Computed values

Rb<sub>4</sub>GeO<sub>4</sub> (space group P2<sub>1</sub>/c, monoclinic) / DFT-r2SCAN / formation enthalpy -1.76 eV per atom
Ba<sub>8</sub>SrAu<sub>6</sub> (space group R-3, rhombohedral) / r2SCAN+rVV10 / formation enthalpy -0.58 eV per atom